{"formula": "CH3F adsorbate on a clean TiSi2(001) substrate (C54 phase)", "case": "coverage 0.64 per nm², intact", "xc": "r2SCAN+rVV10", "remark": "the thin slab distorts; the surface is metastable, as it has a lower form", "Q_Bader(adsorbate), net [e]": -0.03, "adsorbate-induced work-function shift, Δφ [eV]": -0.50}
{"formula": "H2O on Si(100)-(2×1) where every dimer carries one NH2 on one atom and one H on the other, the NH2 always on the same side of the row", "case": "coverage 0.85 per nm², intact", "xc": "r2SCAN+rVV10", "Q_Bader(adsorbate), net [e]": -0.05, "shift in the local vacuum level above the surface upon adsorption [eV]": -0.06}
{"formula": "surface-bound Mo(OH) on (10-11)-oriented hexagonal MoSi2 with silicon termination", "xc": "rev-vdW-DF2", "adsorbate net charge from Bader charge analysis [e]": 0.09, "ΔΦ (after minus before adsorption) at one adsorbate per 1.07 nm² [eV]": -0.25, "maximum harmonic vibrational wavenumber of the adsorbate [1/cm]": 3677}
{"formula": "phenol adsorbed on Si0.5Ge0.5(100)-(2×1), with one H on each dimer atom", "case": "coverage 0.82 per nm², intact", "xc": "r2SCAN+rVV10", "remark": "one random arrangement of the alloy", "Q_Bader(adsorbate), net [e]": -0.01, "shift in the local vacuum level above the surface upon adsorption [eV]": 0.06}
{"formula": "fluorinated m-ZrO2(-111) (18.0 F/nm²) with adsorbed CF4", "case": "coverage 0.75 per nm², intact", "xc": "r2SCAN+rVV10", "remark": "the surface is metastable, as it has a lower form", "Q_Bader(adsorbate), net [e]": 0.00, "shift in the local vacuum level above the surface upon adsorption [eV]": -0.15}
{"formula": "CH3CHC on Si-terminated NiSi2(111)", "xc": "rev-vdW-DF2", "adsorbate net charge from Bader charge analysis [e]": -1.78, "ΔΦ (after minus before adsorption) at one adsorbate per 1.15 nm² [eV]": -0.21, "maximum harmonic vibrational wavenumber of the adsorbate [1/cm]": 3002}
{"formula": "MoOCl3 on the (110) surface of molybdenum precovered with 23.2 boron atoms per nm²", "case": "1.12 nm² cell", "xc": "rev-vdW-DF2", "adsorbate net charge from Bader charge analysis [e]": -1.59, "ΔWF on adsorption [eV]": -0.38, "maximum harmonic vibrational wavenumber of the adsorbate [1/cm]": 642}
{"formula": "SF4 adsorbed on bare Rh(111)", "case": "coverage 1.01 per nm², intact", "xc": "r2SCAN+rVV10", "Q_Bader(adsorbate), net [e]": -0.57, "adsorbate-induced work-function shift, Δφ [eV]": 0.52}